First-principles data

Within r2SCAN, potassium orthomolybdate (K2MoO4) (Fd-3m) is found to have an ion-clamped dielectric constant (r²SCAN) of 2.69.
Within r2SCAN, Cs2BaSnF6 (R3) is found to have an ion-clamped dielectric constant (r²SCAN) of 2.53.
Cu2CdHfTe4 (P-42m) was studied in r2SCAN, where its ion-clamped dielectric constant (r²SCAN) equals 7.42.
Within r2SCAN, NaInTe2 (I4/mcm) is found to have an ion-clamped dielectric constant (r²SCAN) of 8.19.